Relaxed structures from a DFT study of As on Ga's site at the P core of the 30° Shockley partial in GaP (F-43m)

They can include metastable forms and reference structures, such as a clean host or a free molecule. Learned potentials proposed many of the starting structures, and made any amorphous part.

The defect in the dipole's cell (AsGa287P288), relaxed in r2SCAN:
576
Lattice="20.6184 -18.908 0.9328 19.5518 18.908 -0.8187 0 0 15.4207" pbc="T T T"
P 12.015 9.073 -0.366
Ga 27.621 9.83 -0.266
P 16.526 5.899 -0.187
Ga 18.76 6.675 -0.15
Ga 25.436 6.672 -0.195
P 18.74 9.035 -0.161
P 25.41 9.031 -0.196
Ga 14.263 9.835 -0.235
Ga 20.969 9.817 -0.151
P 14.292 12.199 -0.205
Ga 23.278 3.529 -0.094
P 23.217 5.888 -0.146
P 20.978 12.178 -0.114
Ga 16.535 12.973 -0.128
Ga 23.2 12.963 -0.137
P 23.234 15.325 -0.061
Ga 21.171 0.383 0.046
P 16.601 15.333 -0.042
Ga 18.843 16.133 -0.015
Ga 14.614 0.417 0.091
P 16.886 -3.552 0.223
Ga 19.101 -2.761 0.182
Ga 25.827 -2.743 0.226
P 12.422 -0.403 0.177
P 30.429 -3.441 0.383
Ga 12.484 -2.803 0.367
Ga 10.319 -6.059 0.477
Ga 30.41 -5.826 0.47
P 10.345 -3.736 0.487
P 8.073 -6.734 0.584
Ga 5.89 -2.784 0.704
Ga 32.699 -2.699 0.823
P 5.953 -0.402 0.834
Ga 3.788 0.428 0.939
P 39.654 -0.407 1.062
Ga 37.448 0.393 1.12
P 4.059 2.78 1.146
P 32.872 -0.355 1.229
Ga 6.319 3.565 1.194
P 6.38 5.923 1.296
P 10.859 2.868 1.376
Ga 33.164 3.598 1.443
P 33.2 5.947 1.482
Ga 8.63 6.694 1.461
Ga 10.893 9.873 1.543
P 9.296 -0.524 1.611
P 30.952 2.884 1.61
P 13.144 5.912 1.626
Ga 28.755 6.723 1.614
P 28.741 9.068 1.639
Ga 13.144 3.552 1.67
P 26.554 5.899 1.724
Ga 15.389 6.68 1.723
P 15.384 9.043 1.706
Ga 24.305 9.818 1.74
P 17.705 2.738 1.829
P 24.398 2.746 1.836
Ga 19.932 3.526 1.844
Ga 26.609 3.537 1.775
P 19.876 5.886 1.786
Ga 22.102 6.671 1.781
P 22.081 9.032 1.773
Ga 17.621 9.82 1.764
P 17.642 12.182 1.801
P 24.312 12.182 1.772
Ga 19.873 12.969 1.823
P 28.886 -0.388 1.88
Ga 24.529 0.388 1.935
P 19.929 15.331 1.905
Ga 22.157 16.131 1.891
P 22.317 -0.404 1.973
Ga 17.844 0.383 1.997
P 18.014 -16.146 2.123
Ga 20.235 -15.346 2.088
P 20.233 -3.547 2.115
Ga 22.456 -2.76 2.11
P 15.632 -0.416 2.057
As 11.368 0.553 2.076
P 20.297 -12.985 2.165
Ga 15.864 -12.192 2.227
Ga 22.527 -12.195 2.169
P 22.55 -9.833 2.2
Ga 18.089 -9.05 2.21
Ga 24.784 -9.047 2.236
P 18.068 -6.692 2.2
P 24.778 -6.685 2.215
Ga 20.291 -5.905 2.177
P 26.972 -3.529 2.194
Ga 15.778 -2.776 2.155
Ga 29.206 -2.705 2.235
Ga 30.942 0.626 2.241
P 15.87 -9.838 2.255
Ga 13.622 -5.952 2.285
Ga 27.013 -5.888 2.28
P 13.583 -3.6 2.282
P 29.274 -9.838 2.371
Ga 11.418 -9.088 2.382
P 11.407 -6.739 2.418
P 31.535 -6.656 2.433
Ga 9.265 -2.854 2.362
Ga 6.978 -5.939 2.526
Ga 33.79 -5.907 2.646
P 7.026 -3.573 2.579
Ga 7.231 0.434 2.648
P 33.844 -3.546 2.733
Ga 36.111 -2.777 2.826
P 2.749 -0.406 2.864
Ga 0.547 0.403 2.919
P 36.344 -0.419 3.029
Ga 34.149 0.36 3.126
P 7.488 2.743 3.11
P 34.249 2.75 3.328
Ga 9.778 3.46 3.373
P 9.768 5.849 3.414
Ga 32.095 6.712 3.431
Ga 29.883 3.691 3.549
P 29.854 6.014 3.543
Ga 12.006 6.672 3.537
P 12.013 9.051 3.496
P 14.281 2.689 3.65
Ga 14.257 9.83 3.623
Ga 27.626 9.82 3.585
P 27.722 2.756 3.696
Ga 16.531 3.497 3.723
P 16.505 5.867 3.665
P 23.221 5.887 3.706
Ga 18.743 6.658 3.704
Ga 25.439 6.675 3.657
P 18.735 9.023 3.693
P 25.411 9.033 3.657
Ga 20.965 9.813 3.703
P 14.281 12.197 3.654
P 20.984 12.177 3.738
Ga 16.525 12.97 3.731
Ga 23.21 12.969 3.715
Ga 27.798 0.374 3.824
P 21.062 2.74 3.779
Ga 23.278 3.527 3.757
P 16.583 15.331 3.822
P 23.272 15.336 3.786
Ga 18.822 16.129 3.844
P 18.995 -0.408 3.915
P 25.601 -0.403 3.901
Ga 21.2 0.384 3.89
P 21.335 -16.138 4.01
Ga 23.571 -15.337 4.016
Ga 19.113 -2.764 4.035
Ga 14.421 0.319 3.966
Ga 16.905 -15.354 4.068
P 16.963 -12.99 4.138
P 23.641 -12.977 4.098
Ga 19.183 -12.199 4.101
P 19.199 -9.837 4.134
Ga 21.426 -9.049 4.125
P 21.41 -6.689 4.112
Ga 16.954 -5.918 4.133
Ga 23.641 -5.905 4.129
P 16.904 -3.56 4.078
P 23.586 -3.547 4.06
Ga 25.815 -2.752 4.089
Ga 25.882 -12.191 4.154
P 25.914 -9.825 4.176
Ga 14.762 -9.072 4.198
P 14.744 -6.722 4.202
P 28.17 -6.655 4.233
P 30.443 -3.439 4.234
P 12.287 -0.69 4.189
P 12.546 -9.855 4.279
Ga 28.157 -9.031 4.277
Ga 10.259 -5.939 4.341
Ga 30.414 -5.826 4.324
Ga 12.509 -2.952 4.287
P 8.057 -6.735 4.44
P 10.245 -3.561 4.377
Ga 5.953 -2.784 4.547
P 6.207 -0.416 4.639
Ga 32.735 -2.732 4.666
Ga 31.01 0.621 4.722
Ga 3.952 0.401 4.754
P 39.589 -0.409 4.932
Ga 37.386 0.396 5.003
P 4.09 2.764 4.993
Ga 6.343 3.541 5.048
P 33.063 -0.412 5.074
P 6.392 5.907 5.145
Ga 33.184 3.603 5.279
P 33.207 5.949 5.339
Ga 8.644 6.667 5.313
P 10.936 2.606 5.418
P 30.986 2.867 5.427
Ga 10.893 9.868 5.397
P 13.138 5.859 5.49
Ga 28.749 6.727 5.495
P 28.737 9.07 5.503
Ga 13.167 3.481 5.557
Ga 26.599 3.54 5.611
P 19.874 5.881 5.638
P 26.548 5.901 5.579
Ga 15.38 6.657 5.577
Ga 22.099 6.663 5.632
P 15.378 9.025 5.558
P 22.073 9.022 5.627
Ga 17.617 9.81 5.617
Ga 24.295 9.802 5.595
P 24.289 12.158 5.633
P 29.062 -0.339 5.726
P 17.702 2.735 5.671
P 24.39 2.746 5.692
Ga 19.929 3.522 5.69
P 17.642 12.173 5.651
Ga 19.873 12.965 5.672
P 19.933 15.328 5.748
Ga 22.161 16.134 5.728
P 22.294 -0.406 5.843
Ga 17.869 0.38 5.821
Ga 24.497 0.388 5.814
Ga 20.224 -15.343 5.947
P 15.673 -0.427 5.851
P 17.999 -16.144 5.982
P 20.291 -12.982 6.021
Ga 22.521 -12.188 6.025
Ga 20.288 -5.906 6.036
P 20.229 -3.548 5.978
P 26.993 -3.512 6.046
Ga 15.795 -2.785 6.006
Ga 22.45 -2.761 5.969
Ga 11.209 0.286 6.048
Ga 15.869 -12.19 6.083
P 15.871 -9.837 6.121
P 22.549 -9.827 6.055
Ga 18.088 -9.05 6.07
Ga 24.785 -9.04 6.093
P 18.067 -6.692 6.063
P 24.783 -6.676 6.07
Ga 27.022 -5.877 6.134
Ga 29.234 -2.674 6.083
P 29.279 -9.859 6.222
Ga 11.417 -9.1 6.21
P 11.413 -6.756 6.218
Ga 13.644 -6.011 6.167
P 13.635 -3.683 6.167
P 31.531 -6.66 6.29
Ga 6.951 -5.978 6.39
Ga 9.168 -2.904 6.406
Ga 33.784 -5.907 6.511
P 6.956 -3.63 6.469
P 33.831 -3.545 6.611
Ga 36.093 -2.768 6.693
P 2.775 -0.401 6.652
Ga 0.568 0.402 6.725
Ga 7.1 0.405 6.693
P 36.275 -0.405 6.926
Ga 34.063 0.418 7.049
P 7.46 2.737 6.99
P 9.168 -0.609 7.083
P 34.236 2.782 7.195
Ga 9.764 3.44 7.267
P 9.767 5.833 7.272
Ga 32.087 6.714 7.287
P 12.013 9.043 7.347
Ga 29.89 3.586 7.384
P 29.869 5.944 7.39
Ga 12.005 6.663 7.387
Ga 27.618 9.823 7.442
P 14.36 2.731 7.527
P 27.703 2.773 7.541
P 16.525 5.89 7.521
Ga 25.434 6.668 7.515
P 18.736 9.029 7.549
P 25.407 9.025 7.513
Ga 14.259 9.821 7.475
P 14.289 12.188 7.505
Ga 27.875 0.421 7.618
P 21.055 2.74 7.634
Ga 16.584 3.532 7.583
Ga 23.274 3.527 7.614
P 23.215 5.885 7.562
Ga 18.757 6.67 7.559
Ga 20.964 9.811 7.559
P 20.971 12.172 7.595
Ga 16.532 12.968 7.581
Ga 23.191 12.956 7.572
P 23.218 15.317 7.645
P 25.659 -0.389 7.728
P 16.599 15.329 7.667
Ga 18.841 16.13 7.694
P 18.964 -0.405 7.782
Ga 14.627 0.387 7.775
Ga 21.175 0.383 7.757
P 21.342 -16.14 7.854
Ga 16.903 -15.35 7.931
Ga 23.578 -15.34 7.858
P 23.643 -12.98 7.944
P 16.898 -3.556 7.947
P 23.594 -3.539 7.913
Ga 19.108 -2.762 7.898
Ga 25.824 -2.74 7.935
P 12.48 -0.46 7.895
P 16.961 -12.988 7.999
Ga 19.182 -12.197 7.96
Ga 25.886 -12.201 8
P 19.201 -9.836 7.991
P 25.914 -9.832 8.027
Ga 21.427 -9.046 7.982
P 21.414 -6.686 7.968
Ga 16.949 -5.916 7.996
Ga 23.644 -5.898 7.982
Ga 12.505 -2.827 8.04
P 12.528 -9.84 8.139
Ga 14.757 -9.085 8.072
Ga 28.157 -9.041 8.124
P 14.744 -6.739 8.092
P 28.167 -6.662 8.086
P 30.428 -3.444 8.093
Ga 10.32 -6.072 8.183
Ga 30.408 -5.83 8.18
P 10.354 -3.757 8.199
P 8.071 -6.743 8.293
Ga 5.87 -2.792 8.409
Ga 32.698 -2.701 8.534
P 5.914 -0.413 8.537
Ga 3.766 0.425 8.64
P 39.653 -0.409 8.772
Ga 37.447 0.391 8.83
P 32.873 -0.356 8.94
P 4.059 2.775 8.855
Ga 6.327 3.549 8.906
P 6.381 5.911 9.006
Ga 33.164 3.597 9.156
P 33.2 5.946 9.196
Ga 8.638 6.665 9.163
Ga 10.893 9.864 9.248
P 9.221 -0.608 9.347
P 10.979 2.694 9.283
P 30.951 2.884 9.321
P 13.156 5.892 9.344
Ga 28.755 6.725 9.325
P 28.742 9.071 9.35
Ga 13.205 3.529 9.411
P 26.554 5.9 9.434
Ga 15.395 6.676 9.433
P 15.384 9.039 9.417
Ga 24.299 9.809 9.45
P 17.714 2.744 9.539
P 24.397 2.748 9.546
Ga 26.608 3.538 9.485
P 19.878 5.887 9.496
Ga 22.103 6.669 9.491
P 22.078 9.028 9.483
Ga 17.621 9.819 9.474
P 17.64 12.181 9.511
P 24.297 12.167 9.481
Ga 19.871 12.968 9.533
P 28.886 -0.387 9.59
Ga 24.529 0.39 9.647
Ga 19.938 3.528 9.552
P 19.926 15.329 9.615
Ga 22.152 16.13 9.6
P 22.316 -0.402 9.687
Ga 11.308 0.379 9.726
Ga 17.859 0.39 9.708
P 18.012 -16.148 9.832
Ga 20.232 -15.347 9.796
P 20.236 -3.545 9.832
Ga 22.458 -2.758 9.824
P 15.651 -0.403 9.761
P 20.295 -12.986 9.874
Ga 15.866 -12.197 9.946
Ga 22.524 -12.194 9.876
P 22.548 -9.832 9.908
Ga 18.09 -9.051 9.926
Ga 24.781 -9.044 9.942
P 18.072 -6.692 9.919
P 24.776 -6.682 9.923
Ga 20.293 -5.904 9.892
P 26.971 -3.525 9.901
Ga 15.78 -2.762 9.868
Ga 29.205 -2.704 9.943
P 15.874 -9.845 9.985
Ga 13.615 -5.93 10.009
Ga 27.01 -5.883 9.982
P 13.577 -3.568 9.989
Ga 9.196 -2.893 10.042
Ga 30.942 0.626 9.952
P 29.277 -9.859 10.073
Ga 11.419 -9.084 10.096
P 11.407 -6.734 10.132
P 31.535 -6.662 10.141
Ga 6.959 -5.963 10.232
P 6.98 -3.61 10.285
Ga 7.221 0.393 10.341
Ga 33.789 -5.91 10.355
P 33.844 -3.548 10.442
Ga 36.111 -2.78 10.536
P 2.745 -0.408 10.575
Ga 0.544 0.401 10.63
P 36.346 -0.421 10.741
Ga 34.151 0.359 10.837
P 7.489 2.72 10.82
P 34.25 2.749 11.039
Ga 9.767 3.465 11.121
P 9.764 5.856 11.126
Ga 32.096 6.717 11.144
Ga 12.006 6.673 11.242
P 12.014 9.052 11.204
Ga 29.883 3.694 11.26
P 29.856 6.018 11.254
Ga 14.258 9.831 11.332
Ga 27.632 9.832 11.295
P 14.341 2.747 11.39
P 27.722 2.759 11.407
Ga 16.58 3.531 11.446
P 16.523 5.891 11.379
P 23.224 5.89 11.417
Ga 18.757 6.672 11.416
Ga 25.443 6.68 11.368
P 18.741 9.033 11.404
P 25.416 9.039 11.367
Ga 20.97 9.818 11.414
P 14.282 12.198 11.364
P 20.985 12.181 11.449
Ga 16.526 12.971 11.442
Ga 23.21 12.97 11.426
Ga 27.799 0.376 11.535
P 21.066 2.744 11.491
Ga 23.282 3.53 11.469
P 16.585 15.332 11.534
P 23.267 15.337 11.497
P 18.992 -0.402 11.634
P 25.602 -0.401 11.612
Ga 21.201 0.387 11.606
Ga 18.825 16.129 11.557
P 21.331 -16.139 11.716
Ga 23.564 -15.336 11.718
Ga 19.113 -2.759 11.749
Ga 14.473 0.4 11.652
Ga 16.906 -15.358 11.78
P 23.637 -12.976 11.804
Ga 19.185 -12.2 11.813
P 19.203 -9.839 11.846
Ga 21.428 -9.049 11.836
P 21.414 -6.689 11.824
Ga 16.954 -5.907 11.847
Ga 23.643 -5.904 11.839
P 16.9 -3.548 11.793
P 23.588 -3.546 11.772
Ga 25.817 -2.75 11.799
P 12.23 -0.402 11.785
P 16.966 -12.996 11.853
Ga 25.875 -12.185 11.852
P 25.911 -9.819 11.878
Ga 14.758 -9.053 11.917
P 14.737 -6.694 11.923
P 28.168 -6.643 11.931
P 30.443 -3.436 11.941
Ga 12.443 -2.761 11.898
P 12.546 -9.847 11.993
Ga 28.15 -9.015 11.963
Ga 10.264 -5.905 12.045
Ga 30.414 -5.822 12.029
P 8.064 -6.72 12.148
P 10.228 -3.511 12.062
Ga 5.945 -2.786 12.258
Ga 32.736 -2.731 12.375
P 6.206 -0.416 12.352
Ga 31.011 0.622 12.432
Ga 3.953 0.401 12.463
P 39.594 -0.41 12.647
Ga 37.39 0.393 12.715
P 4.078 2.767 12.694
Ga 6.322 3.554 12.733
P 33.063 -0.412 12.785
P 6.383 5.922 12.841
Ga 33.186 3.603 12.989
P 33.208 5.95 13.049
Ga 8.617 6.738 12.983
P 30.987 2.868 13.136
Ga 10.892 9.883 13.099
P 10.912 2.72 13.155
P 13.143 5.889 13.203
Ga 28.752 6.736 13.205
P 28.741 9.082 13.214
Ga 13.177 3.521 13.275
Ga 26.601 3.544 13.323
P 26.551 5.906 13.291
Ga 15.39 6.673 13.289
Ga 22.105 6.669 13.344
P 15.383 9.038 13.27
P 22.079 9.028 13.338
Ga 17.622 9.818 13.328
Ga 24.3 9.808 13.306
P 24.295 12.166 13.343
P 29.064 -0.338 13.436
P 17.718 2.748 13.393
P 24.392 2.748 13.404
Ga 19.943 3.529 13.407
P 19.881 5.888 13.35
P 17.646 12.18 13.363
Ga 19.878 12.97 13.384
Ga 22.168 16.138 13.443
Ga 17.86 0.393 13.536
Ga 24.499 0.389 13.526
P 19.939 15.332 13.462
P 15.645 -0.401 13.569
P 22.295 -0.405 13.556
P 18.002 -16.147 13.694
Ga 20.225 -15.345 13.656
P 20.294 -12.984 13.732
Ga 22.522 -12.188 13.734
Ga 20.291 -5.905 13.747
P 20.231 -3.547 13.688
Ga 15.78 -2.76 13.71
Ga 22.452 -2.761 13.681
Ga 15.87 -12.189 13.793
P 15.873 -9.834 13.828
P 22.552 -9.827 13.765
Ga 18.091 -9.049 13.779
Ga 24.787 -9.038 13.8
P 18.069 -6.691 13.772
P 24.786 -6.675 13.78
Ga 27.024 -5.875 13.841
P 13.569 -3.54 13.819
P 26.995 -3.511 13.756
Ga 29.236 -2.673 13.792
Ga 11.149 0.428 13.757
P 29.267 -9.808 13.909
Ga 11.419 -9.078 13.92
P 11.409 -6.726 13.925
Ga 13.615 -5.912 13.851
P 31.533 -6.649 13.996
Ga 6.957 -5.969 14.1
Ga 9.169 -2.881 14.106
Ga 33.786 -5.902 14.22
P 6.962 -3.619 14.178
P 33.833 -3.54 14.321
Ga 36.095 -2.766 14.404
P 2.789 -0.398 14.371
Ga 0.578 0.402 14.441
Ga 7.105 0.438 14.397
P 36.276 -0.403 14.638
P 7.432 2.778 14.678
P 9.182 -0.576 14.776
Ga 34.064 0.418 14.759
P 34.238 2.782 14.905
Ga 9.673 3.635 14.906
P 9.731 5.976 14.936
Ga 32.088 6.719 14.994
Ga 29.891 3.588 15.094
P 29.871 5.947 15.099
Ga 12.001 6.702 15.09
P 14.354 2.754 15.242
Ga 27.876 0.421 15.328
P 21.059 2.741 15.35
P 27.705 2.773 15.252
Ga 16.586 3.542 15.298
P 25.662 -0.39 15.438
P 18.956 -0.404 15.491
P 21.343 -16.139 15.565
Ga 16.905 -15.35 15.64
Ga 23.578 -15.339 15.566
P 23.596 -3.541 15.623
P 16.964 -12.988 15.706
P 23.644 -12.978 15.654
Ga 19.185 -12.198 15.669
Ga 25.885 -12.195 15.706
P 19.204 -9.836 15.7
P 25.915 -9.827 15.737
Ga 21.43 -9.048 15.692
P 21.417 -6.687 15.677
Ga 16.946 -5.911 15.698
Ga 23.648 -5.9 15.694
P 12.527 -9.832 15.844
Ga 14.75 -9.062 15.762
Ga 28.155 -9.029 15.833
P 14.729 -6.705 15.763
P 28.167 -6.654 15.797
